## YSc₃InN₅ (R3m)
DFT (PBEsol) results
reciprocal of the direction-averaged inverse hole effective mass: 0.397 mₑ

## YIn₂AlN₄ (I4/mmm), at 4 gigapascals
r2SCAN meta-GGA results
V/N: 12.0 A^3/atom

## Ba₂AlTaO₆ (Fm3̄m)
DFT (PBE) results
electron band mass: 0.91 mₑ

## CdZnS₂ (P3m1), -1% isotropic strain within the (0001) plane
DFT (PBEsol) results
remark: doubtful
total (electronic + ionic) dielectric constant: 9.3

## NbAl (Cmmm)
r2SCAN meta-GGA results
density of electronic states g(E) within roughly 0.2 eV on either side of the Fermi level: 0.400 states/eV per atom

## Cd₅ZnTe₆ (P3m1), +0.75% isotropic strain within the (112̄0) plane
bond-order (force field) results
E_strained − E_unstrained: 0.767 meV per atom
mean in-plane stress σ∥ (positive = tensile): 0.496 GPa

## TiWO5 (Amm2)
DFT-LDA results
V/N: 12.7 A^3/atom

## Cd₃SnS₂Te₂ (P4/mmm)
HSE06 hybrid DFT results
calculated energy band gap: 0.00 eV

## CdAl₂O₄ (Pnma)
MACE-MPA-0 (machine-learned potential) results
formation energy per atom: -2.49 eV/atom
measured: CdAl2O4 (phase not stated): formation enthalpy -1919 kJ/mol (298 K)

## YOI (P4/nmm)
PBE+D3(BJ) results
total (electronic + ionic) dielectric constant: 13.0

## ilmenite-type MnSnO₃ (R3̄)
PBE+U results
highest spin moment of any atom: 4.640 μ_B

## CrMnB8 (C2/m)
DFT (PBE) results
shortest bond length from B to its first coordination sphere: 1.717 Å
maximum first-shell B–neighbour separation r_max: 2.206 Å